formula  space group  case  theory  remark  result
reaction SiH2I2* → SiH2I* + I* on Si-terminated PtSi(011) (axes b < a < c) precovered with 6.3 Cl per nm²  -  cell cross-section 1.58 nm^2  harmonic transition-state theory on rev-vdW-DF2  this method missed its lab check on clean surfaces' barriers; the barrier may be too high, as the path starts above the reactants' lowest state; the layer rearranges into a higher form than its reference, and a lower one may exist  log10 γ (reaction probability per gas-phase collision with the surface, no blocking by the layer, 300 °C) -15.1
hydroxylated (001) face of monoclinic-phase ZrO2 bearing 7.5 bridging OH groups per square nanometer  -  surface O atom (bonded to 4 Zr; 2.6 Å below the surface's top heavy atom; one of 8 alike)  r2SCAN on r2SCAN+rVV10 geometries  -  Bader atomic charge q(O) in the electronic ground state -1.34 e; Q_Bader of O (final state, incl. core-hole charge) -0.84 e
Me-amd adsorbed on Si-terminated CoSi2(111)  -  Me-amd: N,N'-dimethylacetamidinate  RPBE//rev-vdW-DF2  the same calculation in rev-vdW-DF2 missed its lab check  energy of formation from CH4(g), NH3(g) and H2(g) 5.01 eV
TiN(111), with a full layer of O in the places of the next N, and H on one O in three  -  reaction O-H* + butanal → O-(butanal·H)*, 0.93 nm² cell  r2SCAN+rVV10  -  Bader partial charge on the reacting H atom in the transition-state structure 0.65 e; Bader partial charge on the reacting C atom in the transition-state structure 0.92 e
*SiBr3Cl → *SiBr2Cl + *Br on t-MoSi2(112) (tetragonal phase, Si-terminated)  -  -  r2SCAN+rVV10//rev-vdW-DF2  not checked against measurements  reaction energy at infinite separation of the adsorbed species -1.67 eV
ZrO2 with the monoclinic P21/c structure, Sr acceptors on 6.25% of the cation sublattice, O-site vacancies (3.12%) providing charge compensation  -  relaxed lattice parameters and positions (zero stress), one Zr30Sr2O62 SQS, no configurational averaging  PBEsol  not checked against measurements  short lattice constant of the pseudocubic cell 5.159 Å; middle pseudocubic lattice parameter 5.218 Å; largest pseudocubic lattice parameter 5.330 Å
Ce-doped tetragonal HfO2 (P42/nmc) with 6.25% of the cation sites substituted  -  relaxed lattice parameters and positions (zero stress), one Hf30Ce2O64 SQS, no configurational averaging  LDA  the same calculation in r2SCAN+rVV10 missed its lab check  total energy difference with respect to the polar Pca2_1 polymorph 50.8 meV per formula unit
wurtzite aluminum nitride  P63mc  N antisite on the Al site, energetically preferred configuration in each charge state  HSE06  not checked against measurements  minimum principal component of the elastic dipole tensor for q = 0 (positive = expansive) -13.8 eV; middle principal value of the elastic dipole tensor Pij at q = 0 (positive = expands the crystal) -13.7 eV; elastic dipole tensor, max. principal value (q = 0, > 0 for expansion) 4.0 eV
the aqueous equilibrium [AsO2(OH)2]⁻ + C3H4O4 ⇌ [As(C3H2O4)(OH)4]⁻  -  ligand, in any protonation state: malonate  DLPNO-CCSD(T)/CBS//B3LYP-D4 plus ωB97M-V/SMD solvation with no outer waters  not checked against measurements, and ωB97M-V/SMD's mean absolute error on binding constants is 8.1 log units  log K at 25 °C -6.6
second transition state in the aqueous oxidation of the Ge-Si bond of Ge(SiH3)(OH)2-SiH3 (a cluster model of SiGe) by HO2⁻  -  2 further explicit waters, etchant at 1 mol/L, multistep oxidation; at this point: Si-O forms and Ge-O breaks  B3LYP-D4/C-PCM  -  germanium–silicon separation along the bond to the leaving group 2.379 Å; imaginary frequency magnitude 67 cm^-1
bare germanium (001) wafer surface, 2×1 reconstructed  -  reaction As2(g) → As2* (adsorption of a growth species), periodic surface cell, 2.56 nm²  r2SCAN+rVV10  not checked against measurements  ΔE_ads (negative when energetically favorable) -3.04 eV
gaseous TaCl2Br3  -  name: tribromodichlorotantalum  binary-encounter-Bethe (BEB) theory on Hartree-Fock orbitals with an ωB97M-V threshold  not checked against measurements; Hartree-Fock's electronic state may differ from DFT's  total electron-impact ionization cross section at the peak 20.6 Å²; electron kinetic energy at the ionisation cross-section peak (E_peak) 68 eV
gaseous TaCl4(NEtMe)⁺  -  doublet, cation of: tetrachloro(ethylmethylamido)tantalum  ωB97X-D3(BJ)  the ion is at best metastable  ZPE 3.141 eV
β-gallia  C2/m  substitutional Na on the Ga site, charge -1, spin 1/2, on the Ga site with 6 O at a mean 2.00 Å, about C1 symmetry, nucleus: O with 2 Ga at 1.90 to 2.05 Å and 1 Na at 2.28 Å, with the most spin  HSE06  -  local p-channel spin population (PAW-sphere projection) 0.702 electrons
dissociative ionization of gaseous TaF5(CO) into TaF4(CO) + F⁺ + 2 e⁻ by electron impact  -  -  ωB97M-V//ωB97X-D3(BJ)  not checked against measurements  thermochemical onset at 0 K 23.41 eV
gaseous BH2(tBu)  -  name: (tert-butyl)borane  ωB97M-V//ωB97X-D3(BJ)  -  change in cation energy upon geometry optimization from the neutral structure (cation rearranges) -1.19 eV
reaction 2 Ni(tmeda)Cl2(g) + 8/7 SiH3CH3(g) → Ni2Si(s) + 2 tmeda(g) + 1/7 SiCl4(g) + 8/7 CH3(g) + 24/7 HCl(g)  -  tmeda: tetramethylethylenediamine  ωB97M-V with measured sublimation enthalpies and rev-vdW-DF2's formation energy of the solid  this method missed its lab check  enthalpy of reaction at 298 K 2.51 eV
Hf adatom defect in free-standing monolayer MoS2 (2H phase)  -  -  dielectric-dependent range-separated hybrid r2SCAN  a further charge may be stable  stable charge state at midgap Fermi level 1 e; most positive thermodynamically stable charge 2 e; minimum stable charge state -1 e
amorphous InGaZnO4 of low density (5.53 g/cm³)  -  In atom (bonded to 5 O; 3.64 Å from the defect) at an O vacancy holding one H (charge +1; as H on metal; the missing O was bonded to 1 In and 2 Ga; nearest metals Ga at 1.8 Å, Ga at 1.8 Å, In at 2.2 Å, Zn at 3.4 Å and In at 3.4 Å)  HSE06 on r2SCAN geometries  such values missed their lab check, which had only other elements; a learned potential made the glass; the sign means little, as η is near 1  QCC C_Q for In-115 -208 MHz
a free-standing (-101) film of 8 cation layers cut from monoclinic (P21/c) HfO2  -  with 2 H2O taken up on each face per 35 Å² cell  PBEsol on r2SCAN+rVV10 geometries  not checked against measurements  energy with respect to the bulk monoclinic (P21/c) phase and isolated H2O at 0 K 19.4 meV per cation
C dangling bond (backed by three Si, a C adatom over a second-layer C) near the interface of nitrided SiO2 on the polar faces of 4H-SiC  -  0.5 Å into the amorphous SiO2 from interface 1, the Si face, (0001), of 4H-SiC against nitrided SiO2, total charge +1, reaction: C-H + H on an anion → bare C + H2  HSE06  one path at one site in one model; the bonds that change differ from those named; an end point may not be fully relaxed; more than one step, with one saddle converged; this method missed its lab check  energy of the transition state relative to the neutral dangling bond alone, H2 in the gas and a hole at the valence edge of 4H-SiC -1.59 eV
Cl substituting for Sc at the Σ3 (112)[1-10] symmetric tilt grain boundary in L1_2 Al3Sc  -  segregation site: most open Sc, boundary area per solute atom = 1.64 nm²  r2SCAN  not checked against measurements  solute binding energy relative to a substitutional site in bulk Al3Sc, negative if bound -2.00 eV
*WOCl2 → *WOCl + *Cl on t-WSi2(112) (tetragonal phase, Si-terminated)  -  -  harmonic transition-state theory on r2SCAN+rVV10//rev-vdW-DF2  the same calculation in rev-vdW-DF2 missed its lab check on barriers  log10 of the forward rate coefficient in s⁻¹ at 200 °C 11.6; log10 of the forward rate coefficient in s⁻¹ at 300 °C 11.8; log10 of the forward rate coefficient in s⁻¹ at 400 °C 12.0; log10 of the site-normalized backward rate constant in s⁻¹ at unit coverages, 300 °C 2.4
ruthenium (0001) surface with adsorbed SiCl  -  cell cross-section 1.02 nm^2  RPBE//rev-vdW-DF2  -  integral formation energy per adsorbate at 1.0 nm⁻² coverage, vs. SiH4(g), HCl(g) and H2(g) -2.10 eV; integral formation energy per adsorbate at 3.9 nm⁻² coverage, vs. SiH4(g), HCl(g) and H2(g) -2.10 eV; integral formation energy per adsorbate at 5.9 nm⁻² coverage, vs. SiH4(g), HCl(g) and H2(g) -2.05 eV; integral formation energy per adsorbate at 7.9 nm⁻² coverage, vs. SiH4(g), HCl(g) and H2(g) -1.96 eV; integral formation energy per adsorbate at 8.8 nm⁻² coverage, vs. SiH4(g), HCl(g) and H2(g) -1.79 eV; integral formation energy per adsorbate at 9.8 nm⁻² coverage, vs. SiH4(g), HCl(g) and H2(g) -1.62 eV
the gas-phase dissociative ionization e⁻ + GaBr3(NCMe) → GaBr3⁺ + MeCN + 2 e⁻  -  NCMe: acetonitrile  r2SCAN-D4//ωB97X-D3(BJ)  not checked against measurements  thermochemical onset at 0 K 11.04 eV
pristine am-Al2O3 surface  -  surface Al atom (bonded to 4 O; 2.4 Å below the adsorbate-free surface's top heavy atom) beside reacted TiCl4 (split into Cl3Ti (on Al and O) and Cl (on Al)), θ = 0.90 nm⁻²  r2SCAN ΔSCF on r2SCAN+rVV10 geometries  its lab check passed, but had no case like this; one small patch, and a learned potential made the glass; its calibration, in a metal, may not carry over; other products may be lower  Al 2p3/2 binding energy (referenced to the vacuum level of the adsorbate-free surface, calibrated to one measured line) 80.41 eV
the reaction BN* → B* + N* on Si-terminated NbSi2(10-12)  -  -  harmonic transition-state theory on r2SCAN+rVV10//rev-vdW-DF2  the same calculation in rev-vdW-DF2 missed its lab check on barriers; the surface itself rearranges  log10 of the forward rate coefficient in s⁻¹ at 200 °C 2.5; log10 of the forward rate coefficient in s⁻¹ at 300 °C 4.3; log10 of the forward rate coefficient in s⁻¹ at 400 °C 5.7; log10 of the site-normalized backward rate constant in s⁻¹ at unit coverages, 300 °C 3.9
γ-InSe  R3m  N on Se's site, on the 3a site with 3 In neighbours at a mean 2.65 Å  HSE06  not checked against measurements  zero-phonon line for electron capture in charge state 0 0.86 eV; Franck-Condon shift dFC for capture of an electron by a center of charge 0 0.17 eV; mean energy of the phonons coupled to electron capture by a center of charge 0 22 meV; HR factor S, lower limit (e⁻ capture, charge state 0) 7.7; classical CC-diagram barrier to nonradiative electron trapping by a defect of charge 0 0.69 eV; luminescence band maximum for radiative capture of an electron by the defect with charge 0 0.69 eV
beta-silicon nitride  -  substitutional Ti on the Si site, charge -1, spin 1/2, about Cs symmetry, nucleus: Si with 4 N at 1.67 to 1.74 Å, 3.13 Å from the atom with the most spin  r2SCAN on HSE06 geometries  -  net unpaired spin inside the atomic Voronoi polyhedron 0.004 electrons
cubic tungsten  Im-3m  foreign Cu atom on the (110) crystal face, one terrace-adsorbed Cu atom per 8.2 Å of ledge, on an unreconstructed vicinal (5 4 -1) face with ledges along [1-11] and terraces 11.6 Å across  PBEsol  converged only to about 0.04 eV  work-function shift Δφ with respect to the clean surface -0.20 eV
initially clean Al(110) after adsorption of 1.1 N atoms per nm²  -  removal of one surface atom as Al(g), 0.90 nm^2 surface supercell  rev-vdW-DF2//r2SCAN+rVV10  not checked against measurements; an upper bound  energy of removal at the most favourable site found, using surface ligands where any are needed 3.23 eV
α-quartz SiO2  P3221  P on O's site, in its lowest form at each charge  DD-r2SCAN  not checked against measurements  (−1/0) CTL above the VBM 6.76 eV; pressure coefficient of the energy separation from the VBM up to the (0/-1) level 30 meV/GPa; d[EC − ε(0/-1)]/dP 99 meV/GPa